Crystal	Case	Method	Remark	Frequency below which phonons contribute 50% of κL [THz]	Phonon MFP at 50% thermal conductivity accumulation [nm]
4H-silicon carbide	F_C, 4H polytype, hexagonal (h) C site, neutral, 1 unpaired electron, F relaxed off the site, 1e20 defects/cm³, 300 K, relaxation-time approximation	PBEsol (partly with r2SCAN force constants) + T-matrix and Boltzmann transport	the same calculation in r2SCAN missed its lab check; leaves out scattering by the defect's spin or reorientation; may not be converged in the phonon mesh; from a small supercell, whose images affect the defect strongly; rough, as an atom is too loosely held to be harmonic	2.3	1000